First-principles data

Task: estimate the r²SCAN result for YAuZn4 [P-6m2].
Answer: interband imaginary permittivity ε″ at 3 eV 17 and interband imaginary permittivity ε″ at 5 eV 7.9

Task: estimate the r²SCAN result for Hf2PdZn3 [Fmmm].
Answer: interband imaginary permittivity ε″ at 0.5 eV 48, interband imaginary permittivity ε″ at 0.75 eV 28, interband imaginary permittivity ε″ at 1 eV 23, interband imaginary permittivity ε″ at 1.25 eV 24, interband imaginary permittivity ε″ at 1.5 eV 21 and interband imaginary permittivity ε″ at 2 eV 21